Calculated properties

Within DFT-PBEsol, a neutral Li-on-Hg antisite in LiHg2Bi (space group Fm-3m) (32-atom cell, from the pure elements) is found to have an energy of formation of -0.47 eV.